Computed values

Si(110), with one H on each top Si atom versus amorphous HfO2 with 6.7 OH per nm², initial uptake of MoO2Cl2 after the inhibitor (dimethylamino)trimethylsilane (100 Pa; a layer with a one-molecule gap in each cell wherever it stays), precursor at 10 Pa; transition-state theory on rev-vdW-DF2//r2SCAN+rVV10 (no better than guessing on published processes) (remark: this method missed its lab check on sticking probabilities; first steps on ideal surfaces, not a film's selectivity; one patch of a glass that a learned potential made; the limits are for a further step that takes 1 s or no time; this approach missed its lab check on selectivity); lower limit of log10 of the uptake rate on H-terminated Si(110) over that on HfO2 (250 °C) -10.8; upper limit of log10 of the uptake rate on H-terminated Si(110) over that on HfO2 (250 °C) -9.4